Computed values

| crystal | symmetry | system | functional | remark | result |
|---|---|---|---|---|---|
| gas-phase ion-pair formation e⁻ + Ti(SiMe3)Cl3 → Ti(SiMe3)Cl2⁺ (rearranged) + Cl⁻ + e⁻ | - | - | PBE0-D3(BJ)//ωB97X-D3(BJ) | not checked against measurements; a ground state's spin is unsure | thermochemical onset at 0 K 7.59 eV |
| CH3CH2O adsorbate on the Ru(0001) slab with a pre-existing adlayer of 1.9 Cp rings/nm² | - | slab cell with a surface area of 1.59 nm² | rev-vdW-DF2 | this method missed its lab check on clean surfaces | formation energy w.r.t. CH4(g) + H2O(g) + H2(g) 0.90 eV |
| amorphous SiO2 film surface with an areal OH density of 4.1/nm² | - | tetraisopropoxohafnium adsorbed on a full inhibitor layer of bis(dimethylamino)dimethylsilane (bound by SiMe2(NMe2)2 + H* → SiC4H12N* + C2H7N; 2.1 per nm²), in-plane cell area 1.45 nm² | transition-state theory on HSE06-D3(BJ)//r2SCAN+rVV10 | not checked against measurements; one patch of a glass that a learned potential made; the slab has a lower form; with estimated vibrations | Arrhenius E_des for intact molecular desorption at 250 °C 0.95 eV; log10 of the molecular desorption rate constant in s⁻¹ at 150 °C 10.6; log10 of the molecular desorption rate constant in s⁻¹ at 250 °C 12.8 |
| Ni–Rh pair (neutral atoms, isolated) | - | unrestricted formalism, lowest electronic state obtained | scalar-relativistic r2SCAN | - | ⟨S²⟩(R = 1.3 Å) 0.77; ⟨S²⟩(R = 1.4 Å) 0.76; ⟨S²⟩(R = 1.5 Å) 3.76; ⟨S²⟩(R = 1.6 Å) 3.76; ⟨S²⟩(R = 1.8 Å) 3.77; ⟨S²⟩(R = 2 Å) 3.79 |
| low-density amorphous InGaZnO4 (5.53 g/cm³) with an O vacancy | - | 168-atom supercell, sample 4 | HISS | a learned potential made the glass; not checked against measurements; corrected for the glass's own relaxation | long-range Em from the lowest-energy site in the +2 charge state 1.49 eV |
| amorphous Al2O3 with 7.2 OH per nm² | - | reaction Mo(MeCp)(CO)2(NO) → Mo(MeCp)(CO)(NO)* + CO (Mo(MeCp)(CO)2(NO) = dicarbonyl(methylcyclopentadienyl)(nitrosyl)molybdenum) at a full inhibitor layer of aniline (bound by aniline + OH* → C6H6N* + H2O; 4.5 per nm²), 1.11 nm² cell | rev-vdW-DF2//r2SCAN+rVV10 | not checked against measurements; a structure isn't fully relaxed; a surface atom is drawn up, over an unknown barrier; from a constrained structure, not a true saddle; one patch of a glass that a learned potential made; the slab has a lower form | ΔETS (vs. separated reactants) 5.91 eV; barrier height measured from the adsorbed state 6.44 eV; change in transition-state energy on inhibition, inhibited minus uninhibited, most favourable site on each surface 5.57 eV |
| 4H-SiC | P63mc | interstitial vanadium (V, which isn't a vacancy), in the lowest form on its migration path | HSE06 hybrid DFT | the supercell may bias an open shell's anisotropy; not checked against measurements | minimum principal component of the elastic dipole tensor, charge state +2, Fermi level at the valence band maximum (positive for expansion) 3.5 eV; intermediate principal double-force moment of the defect (elastic dipole, positive = expansive), charge +2, Fermi level at the top of the valence band 20.0 eV; largest elastic dipole eigenvalue at charge +2, Fermi energy at the valence-band maximum (positive if the lattice expands) 20.0 eV |
| amorphous oxide with a metal composition of In:Ga:Zn = 1:1:2 | - | O vacancy holding two H (charge +1; as two H on metals; the missing O was bonded to 1 In and 3 Zn; nearest metals Zn at 1.8 Å, Zn at 2.1 Å, In at 2.1 Å, Zn at 2.6 Å and Zn at 3.5 Å) | r2SCAN meta-GGA | not checked against measurements; a learned potential made the glass; this form is never the stable one in HSE06 | second-moment width √M2 of the full In, Ga and H ESR hyperfine envelope 30.4 mT; rms width of the whole ESR spectrum from In, Ga and H hyperfine coupling with the dominant nucleus omitted 9.8 mT; participation ratio P of the spin distribution (~160-atom cell, whole cell = 1) 0.080 |
| α-AlF3(01-12) (CN = 5 site) | - | ligand transfer F* + AlCl(CH3)2 → CH3* + AlFCl(CH3), which hands CH3 to a top Al atom (originally bonded to 5 F), 1.92 nm² slab cell | r2SCAN+rVV10 | - | zero-point correction to the adsorption energy before reaction 0.06 eV; ΔZPE of reaction (separated reactants → separated products) 0.01 eV |
| As–Rh pair (neutral atoms, isolated) | - | lowest electronic state found, relative to the separated-atom limit | scalar-relativistic r2SCAN | not checked against measurements | interatomic potential at 0.7 Å 683.9 eV; interatomic potential at 0.8 Å 419.7 eV; interatomic potential at 0.9 Å 263.3 eV; interatomic potential at 1 Å 165.2 eV; interatomic potential at 1.1 Å 102.0 eV; interatomic potential at 1.2 Å 61.94 eV |
| WSi2 | - | ledge along [3-31] on the (110)-oriented surface, C11b structure, unreconstructed, one layer high, from the vicinal (3 2 -3) surface with terraces 5.7 Å wide, mean over the Si atoms with 6 neighbours within 3.13 Å | GGA-PBEsol | - | outward relaxation perpendicular to the vicinal surface relative to the bulk-terminated position -0.05 Å; average bond length change relative to bulk -0.5 % |
| surface step Al(CH3)3* + ScBr3* → Al(CH3)3Br* + ScBr2* on the Al/Sc-terminated (111) face of Al3Sc | - | - | harmonic transition-state theory on rev-vdW-DF2 | this method missed its lab check on barriers; the saddle is only one stage's, and another may be higher; DFT didn't follow the whole path | lg(kf/s⁻¹) at 200 °C, site-normalised, unit coverages 2.6; lg(kf/s⁻¹) at 300 °C, site-normalised, unit coverages 4.6; lg(kf/s⁻¹) at 400 °C, site-normalised, unit coverages 6.1 |
| amorphous TiO2 film surface with an areal OH density of 4.1/nm² | - | reaction O-[C3H9Si]* + Ti(NMe2)4 → O-Ti(NMe2)3* + [C3H9Si]NMe2 (Ti(NMe2)4 = tetrakis(dimethylamido)titanium) at a full inhibitor layer of (dimethylamino)trimethylsilane (bound by SiMe3(NMe2) + H* → SiC3H9* + C2H7N; 3.4 per nm²), less one molecule per cell,, 1.46 nm² slab cell, gas phase at 10 Pa | transition-state theory on rev-vdW-DF2//r2SCAN+rVV10 | not checked against measurements; one patch of a glass that a learned potential made; with estimated vibrations | log10(r_net / s⁻¹) per site at 150 °C, competing reactions neglected -23.8; log10(r_net / s⁻¹) per site at 250 °C, competing reactions neglected -20.1; log10(r_net / s⁻¹) per site at 350 °C, competing reactions neglected -17.6 |
| gaseous WOBr | - | name: bromooxotungsten | binary-encounter-Bethe (BEB) theory on Hartree-Fock orbitals with an ωB97M-V threshold | not checked against measurements; Hartree-Fock's electronic state may differ from DFT's | peak electron-impact total ionization cross section (TICS) 9.54 Å²; electron energy at the peak of the ionisation cross section 72 eV |
| the gas-phase ion-pair formation e⁻ + AsOF → AsF⁺ + O⁻ + e⁻ | - | - | ωB97M-V//ωB97X-D3(BJ) | not checked against measurements | thermochemical onset at 0 K 13.23 eV |
| gaseous Mo(CO)2(PMe3)⁺ | - | doublet, cation of: dicarbonyl(trimethylphosphine)molybdenum | r2SCAN-D4//ωB97X-D3(BJ) | - | electronic energy difference E(quartet) − E(doublet) 0.58 eV |
| polar dissociation of an isolated (CF3)2C=CH2 molecule to (CF3)2CCH⁺ and H⁻ by electron impact | - | parent molecule: hexafluoroisobutene | B2GP-PLYP-D3(BJ)//ωB97X-D3(BJ) | not checked against measurements | thermochemical onset at 0 K 14.02 eV |
| single Mn atom on suspended single-layer 1T-TiS2 with one V_S in the top face | - | as adsorbed, bottom-side approach | r2SCAN+rVV10 | - | Bader charge of Mn 1.17 e; m_Hirshfeld(Mn) 4.32 μB; total magnetization 1.04 μB; d_min(Mn–S) 2.27 Å |
| AlRu | Pm-3m, No. 221 | O atoms randomly occupying interstitial sites, concentration of 2.8 per 100 host sites | GGA-PBEsol | - | Fermi-level DOS per atom 0.75 states/(eV atom) |
| an O vacancy near the interface of monoclinic ZrO2(001) on amorphous SiO2 | - | 5.9 Å into the monoclinic ZrO2 from interface 1, at a site bonded to 3 Zr | HSE06 hybrid DFT | one site in one model; this method missed its lab check | vertical charge-transition level from +1 to 0, measured from the m-ZrO2 valence-band maximum 4.96 eV; relaxation energy after the vertical transition from charge +1 to 0 0.90 eV; vertical charge-transition level from 0 to +1, measured from the m-ZrO2 valence-band maximum 3.04 eV; relaxation energy after the vertical transition from charge 0 to +1 1.02 eV; ΔQ between the relaxed geometries of charge states +1 and 0 2.9 amu^½ Å |
| NiSi | Pnma, No. 62 | freestanding (010) thin film (t = 0.67 nm), 4 monolayers, 300 K, transport along [001] | PBEsol on rescaled r2SCAN geometries | not checked against measurements | ballistic conductance per unit width G/W 4.18 G₀/nm; specific ballistic conductance Gb/A 0.486 ×10¹⁵ S/m²; ballistic conductance per area normalized to the bulk value 0.951; conductivity relative to bulk at the same constant relaxation time 0.626 |
| an O vacancy near the interface of amorphous ZrO2 on amorphous Al2O3 | - | 0.6 Å into the amorphous ZrO2 from interface 1, total charge +1, reaction: H in the O vacancy → the vacancy + H on a nearby anion | HSE06 hybrid DFT | one path at one site in one model; not checked against measurements | barrier for the forward reaction 2.47 eV; back-reaction barrier, Eb,rev 0.47 eV; total-energy change from initial to final state 1.99 eV |
| SnF3(NH2)⁺ → NH2⁺ + SnF3 (gas phase) | - | - | ωB97M-V//ωB97X-D3(BJ) | not checked against measurements | 0 K dissociation energy 3.72 eV |
| polar orthorhombic (Pca21) Hf0.5Zr0.5O2 with La on 6.25% of the cation sites and compensating vacancies on 1.56% of the O sites | - | (111) film, -1% biaxial strain, Hf15Zr15La2O63 SQS cell, homogeneous polarization switching via the tetragonal phase | GGA-PBEsol | the same calculation in r2SCAN+rVV10 missed its lab check; the tetragonal structure is distorted; real films switch at far lower fields | intrinsic coercive field for forward switching, from the steepest slope of the energy path 8.1 MV/cm; Ec,int from the path's maximum slope, backward direction 10.6 MV/cm |
| amorphous oxide with a metal composition of In:Ga:Zn = 3:1:2 | - | H atom (neighbours Ga at 1.77 Å (which has 4 O), In at 1.83 Å (4 O); nearest O at 2.29 and 2.48 Å) at interstitial H (charge -1; as H on metal; nearest metals Ga at 1.8 Å, In at 1.8 Å, Zn at 2.9 Å, In at 3.0 Å and In at 3.3 Å) | r2SCAN meta-GGA | such values missed their lab check, which had only other elements; a learned potential made the glass; usually not the lowest form at this charge | ²H quadrupole coupling C_Q (eQV_zz/h) 0.054 MHz; EFG tensor asymmetry 0.49 |
| AlN(0001), with NH2 on three in four of the top Al atoms and NH3 on the rest | - | reaction N-H* + Hf(MeCp)2Me2 → N-Hf(MeCp)Me2* + MeCpH (Hf(MeCp)2Me2 = dimethylbis(methylcyclopentadienyl)hafnium), 1.00 nm² cell | r2SCAN+rVV10 | the polar slab has an unscreened field | bond distance of the new Hf-N bond in the final state 2.34 Å |
| wurtzite ZnO | P63mc | As on Zn's site, charge +1, no free-carrier scattering, 1e20 defects/cm³ | r2SCAN + T-matrix and Boltzmann transport | this method missed its lab check on dopants that give free carriers | average phonon-defect scattering rate at 1.5 THz due to the mass difference only 0.023 ns⁻¹; average phonon-defect scattering rate at 2 THz due to the mass difference only 0.090 ns⁻¹; average phonon-defect scattering rate at 3 THz due to the mass difference only 1.3 ns⁻¹; average phonon-defect scattering rate at 4 THz due to the mass difference only 1.5 ns⁻¹ |
| the second transition state in the aqueous oxidation of the Si-H bond of Si(GeH3)F2-H (a cluster model of SiGe) by peracetic acid | - | 3 further explicit waters, etchant at 1 mol/L, multistep oxidation; at this point: H-O forms, Si-H breaks, O-O breaks and H transfer | B3LYP-D4/C-PCM | - | length of the Si–H bond to the leaving group 1.571 Å; imag. freq. (abs. value) 552 cm⁻¹ |
| a-MoO3 with 4.1 OH/nm² (Mo native oxide model) | - | reaction [C2H5O]* + Hf(NMe2)4 → NMe2* + [C2H5O]Hf(NMe2)3 (Hf(NMe2)4 = tetrakis(dimethylamido)hafnium) at a full inhibitor layer of ethanol (bound by EtOH + OH* → C2H5O* + H2O; 3.4 per nm²), less one molecule per cell,, 1.46 nm² slab cell, gas phase at 10 Pa | transition-state theory on HSE06-D3(BJ)//r2SCAN+rVV10 | not checked against measurements; a higher saddle may lie on the way; a structure isn't fully relaxed; from a constrained structure, not a true saddle; its electronic state is in doubt; one patch of a glass that a learned potential made; with estimated vibrations | log10(r_net / s⁻¹) per site at 150 °C, competing reactions neglected 3.5; log10(r_net / s⁻¹) per site at 250 °C, competing reactions neglected 4.1; log10(r_net / s⁻¹) per site at 350 °C, competing reactions neglected 4.0 |
| [NbO(O2)(OH)3(H2O)]2− in water | - | distorted pentagonal bipyramidal, singlet, ligand bound by 2 O; ligand, in any protonation state: peroxide | B3LYP-D4/C-PCM with no outer waters | - | min. Nb–O bond length (ligand O) 2.031 Å; longest bond length from Nb to the ligand's O 2.040 Å; r(Nb-oxo) 1.771 Å; shortest bond distance r(Nb–OH) 2.078 Å; maximum Nb–O bond length to a hydroxide ligand 2.087 Å; r(Nb–O_water) 2.589 Å |
| H-covered Ge(111) surface | - | band of the symmetric As-H stretch of AsH2 bonded to Ge (one mode per cell) at the reacting site after the step AsH3(g) + H* → AsH2* + H2(g) (at a surface Ge atom), 1.2 nm² per periodic cell | r2SCAN+rVV10 | the product may have lower forms | ω_harm 2148 cm⁻¹; 0→1 transition wavenumber (Morse oscillator estimate) 2070 cm⁻¹; harmonic wavenumber after deuteration (H → D) 1528 cm⁻¹ |
| NbCl5⁺ → NbCl4⁺ + Cl (gas phase) | - | - | ωB97M-V//ωB97X-D3(BJ) | not checked against measurements | 0 K dissociation energy 0.46 eV |